{"formula": "BrCa4HN2", "sg": "R-3m", "xc": "DFT-PBEsol", "elastic tensor component C33 [GPa]": 88.57, "elastic tensor component C44 [GPa]": 32.55, "ν_VRH": 0.219, "polycrystalline P-wave velocity [km s⁻¹]": 5.917, "polycrystalline shear wave velocity [km s⁻¹]": 3.550, "Debye temperature derived from elastic moduli [K]": 449.0}
{"formula": "CaCu2Zr", "sg": "P4/mmm", "xc": "LDA (VWN)", "DOS near EF (about ±0.2 eV) [states/eV per atom]": 0.948}